Computed values

HSE06 on r2SCAN geometries gives an In atom (bonded to 5 O at 2.07 to 2.17 Å) in amorphous In-Ga-Zn-O (In:Ga:Zn = 1:4:1) (defect-free, quenched sample 5) (remark: such values missed their lab check, which had only other elements; a learned potential made the glass) a quadrupole coupling C_Q of ¹¹⁵In of -212 MHz.

HSE06 on r2SCAN geometries gives an In atom (bonded to 5 O; 3.80 Å from the defect) at an O vacancy holding one H (charge -1; as H on metal; the missing O was bonded to 1 In and 3 Zn; nearest metals In at 1.6 Å, Zn at 2.0 Å, Zn at 2.0 Å, Zn at 2.2 Å and Zn at 3.1 Å) in amorphous In-Ga-Zn-O (In:Ga:Zn = 2:1:3) (remark: such values missed their lab check, which had only other elements; a learned potential made the glass; it may ionize in a larger cell; metals trap two of the electrons, and in HSE06 such forms are almost never as stable as charge +1) a quadrupole coupling C_Q of ¹¹⁵In of -237 MHz.

HSE06 on r2SCAN geometries predicts that an In atom (bonded to 5 O; 3.81 Å from the defect) at an O vacancy holding one H (charge +1; as H on metal; the missing O was bonded to 1 In and 2 Ga; nearest metals Ga at 1.9 Å, Ga at 1.9 Å, In at 2.4 Å, In at 3.4 Å and Ga at 3.5 Å) in amorphous In-Ga oxide (In:Ga = 1:1) (remark: such values missed their lab check, which had only other elements; a learned potential made the glass) has a quadrupole coupling C_Q of ¹¹⁵In of 218 MHz.

r2SCAN gives an In atom (bonded to 6 O at 2.11 to 2.27 Å) in amorphous InGaO_x (In/Ga = 2/1) (defect-free, quenched sample 7) (remark: such values missed their lab check, which had only other elements; a learned potential made the glass) a quadrupole coupling C_Q of ¹¹⁵In of -137 MHz and a field-gradient asymmetry η of 0.66.